Computed values

monoclinic indium germanate, uniaxial ε_[010] = +2%, ε⊥ = 0 / HSE06@PBE / calculated electronic band gap: 3.57 eV [lab value: unstrained In2Ge2O7 (C2/m): band gap = 4.43 eV]
monoclinic lanthanum lutetium oxide (LaLuO3) (P21/m) / PBE (remark: doubtful) / harmonic mean of the directional hole effective masses: 4.535 mₑ
beta-cristobalite SiO2 (I-42d), +1% biaxial strain in the (001) plane / GLLB-SC / calculated electronic band gap: 10.06 eV [lab value: unstrained SiO2 (quartz, P3121): band gap = 9.0 eV (approximate)]
tetragonal CsAgF3 (cesium silver fluoride) (I4/mcm), (001) in-plane biaxial strain of +2.4%, no out-of-plane cell relaxation / r2SCAN / calculated electronic band gap: 0.00 eV